low-density a-InGaZnO4 (ρ = 4.75 g/cm³), 8 O atoms (those within 4 Å of the defect) at an O vacancy (charge +2; the missing O was bonded to 1 In and 1 Ga; nearest metals In at 2.4 Å, Ga at 2.5 Å, In at 3.0 Å, Ga at 3.3 Å and Zn at 3.3 Å) by r2SCAN (remark: not checked against measurements; a learned potential made the glass; includes a lasting rearrangement of the glass; without the cell's charged background, about 0.2 eV higher per unit of positive charge) -> average initial-state O 1s core-level binding energy shift relative to the same atoms in the defect-free structure 0.44 eV